When a copper interstitial (Cu_i) in alpha-quartz SiO2 [P3221] (at the chemical-potential limit giving the lowest formation energy, Δμ(Cu) = 0 eV (elemental reference)) is calculated with r²SCAN with HSE06 band edges (remark: a lower state may be missing; an unsure finite-size correction; not checked against measurements), the formation energy E_f of the defect with charge +2 for a Fermi level at the top of the valence band is -3.05 eV.

We ran r2SCAN on the arsenic–vacancy complex (As_N–V_N) in α-GaN (charge +3, atom: As with 4 Ga at 2.24 to 2.32 Å, part of the defect) and found that its ground-state Bader charge of As is -0.89 e.

We ran ωB97M-V//ωB97X-D3(BJ) on gaseous ZrBr3 (name: zirconium tribromide) (remark: a ground state's spin is unsure; spin-contaminated) and found that its anion energy change on optimisation from the neutral molecule's geometry is -0.15 eV.

We ran rev-vdW-DF2 on an adatom of Ti on free-standing monolayer 1T-ZrSe2 (remark: depends on the cell's size; not checked against measurements) and found that its binding energy of the free neutral atom to the sheet (positive if bound) is 5.02 eV.

We ran HSE06-D3(BJ)//r²SCAN+rVV10 on the etch step *Al + *NH2 + HI(g) → *Al-I + NH3(g) (HI turning NH2 into NH3) on AlN(0001) with 0.75 ML NH2 and 0.25 ML NH3 on the top-layer Al sites (cell area 1.00 nm²) (remark: one edge is a state of the slab's back; other bonds change too; the polar slab has an unscreened field) and found that its calculated HOMO–LUMO gap of the thin slab after the step (including surface states, any gaseous product removed) is 2.38 eV, its top of the slab's occupied states relative to vacuum at the end of the step, with any evolved gas removed is -5.54 eV and its position of the slab's lowest empty electronic level after the step and loss of any gaseous product (vacuum level set to zero) is -3.16 eV.

When gaseous SiBr3I (name: tribromoiodosilane) is calculated with binary-encounter-Bethe (BEB) theory on Hartree-Fock orbitals with an ωB97M-V threshold (remark: not checked against measurements), the electron-impact total ionization cross section (TICS) at 70 eV is 18.9 Å², the electron-impact total ionization cross section (TICS) at 100 eV is 17.6 Å², the electron-impact total ionization cross section (TICS) at 200 eV is 13.0 Å², the electron-impact total ionization cross section (TICS) at 500 eV is 7.22 Å² and the electron-impact total ionization cross section (TICS) at 1000 eV is 4.27 Å².

When a single Co adatom on a pseudomorphic Cu bilayer on Co(0001) is calculated with RPBE (remark: the added element's arrangement is assumed), the shortest distance to an Cu atom at the transition state of the lowest-barrier hop is 2.37 Å, the height above the topmost atom of the clean surface at the saddle point of the lowest-barrier hop is 1.86 Å, the Bader charge at the saddle point for the most favorable hop is 0.18 e and the magnitude of the Hirshfeld atomic spin population N↑ − N↓ of the adatom at the easiest hop's saddle point is 2.07 μ_B.

We ran harmonic transition-state theory on r²SCAN+rVV10//rev-vdW-DF2 on decomposition of surface-bound cyclo[C(C(C)(CH3))CHCHC(CH)CHCH] to adsorbed cyclo[C(C(C)(CH3))CHCHC(C)CHCH] and adsorbed H over Ru(10-11) (remark: the same calculation in rev-vdW-DF2 missed its lab check on barriers) and found that its decadic logarithm of the forward rate coefficient in s⁻¹ at 200 °C is 8.7, its decadic logarithm of the forward rate coefficient in s⁻¹ at 300 °C is 9.6, its decadic logarithm of the forward rate coefficient in s⁻¹ at 400 °C is 10.2 and its log10 of the reverse rate coefficient in s⁻¹ per surface site at 300 °C, for unit coverages of the reacting species is 6.0.

When interstitial O in beta-Ga2O3 [C2/m] (charge -1, spin 1/2, about Ci symmetry, nucleus: O with 3 Ga at 1.87 to 1.93 Å and 1 O at 2.13 Å, 2.13 Å from the atom with the most spin, mean of 2 alike) is calculated with DD-PBE0 on HSE06 geometries (remark: this charge is never the stable one), the ¹⁷O A_iso is -53.0 MHz, the anisotropic ¹⁷O hyperfine coupling constant b (A∥ = a + 2b) is -29.5 MHz, the nuclear quadrupole coupling constant of ¹⁷O is 3.13 MHz and the ∫(ρ↑ − ρ↓) dV over the atom's Voronoi cell is 0.162 electrons.

We ran ωB97X-D3(BJ) on gaseous GaF2Cl⁺ (doublet, cation of: chlorodifluorogallium) and found that its distance from central Ga to ligand F is 1.689 Å, its Ga–Cl distance is 2.370 Å, its Cl–Ga–F interatomic angle is 103 degrees and its F–Ga–F angle is 154 degrees.

We ran PBEsol on HSE06 geometries on an O vacancy (charge 0; 5.4 Å into the amorphous SiO2 from the interface at the Si face (0001) of 4H-SiC; nearest its centre are Si at 1.3 Å, Si at 1.4 Å and O at 2.3 Å) in a stack of nitrided SiO2 on the polar faces of 4H-SiC (remark: atoms' shifts narrowly missed their lab check; one small model of the interface) and found that its defect-induced initial-state O 1s core-level shift for one atom 2.9 Å from the defect center is 0.14 eV, its defect-induced initial-state Si 2p core-level shift for one atom 2.9 Å from the defect center is 0.05 eV, its defect-induced initial-state O 1s core-level shift for one atom 3.1 Å from the defect center is 0.05 eV, its defect-induced ΔEB(O 1s) (initial state, one atom 3.4 Å from the defect center, lower of 2 distinct values there) is -0.08 eV, its defect-induced O 1s core-level binding energy shift (initial-state approximation, single atom at 3.4 Å from the defect centre, higher-valued of 2 groups there) is -0.01 eV and its defect-induced initial-state Si 2p core-level shift for one atom 3.5 Å from the defect center is -0.02 eV.

When MoH2Cp2 adsorbed on Si-terminated Mo5Si3(110) is calculated with detailed balance with unit sticking on optB88-vdW//rev-vdW-DF2 (remark: the same calculation in rev-vdW-DF2 missed its lab check on binding energies), the log10 of the desorption rate constant in s⁻¹ at 200 °C is 1.0, the log10 of the desorption rate constant in s⁻¹ at 300 °C is 3.9 and the log10 of the desorption rate constant in s⁻¹ at 400 °C is 5.9.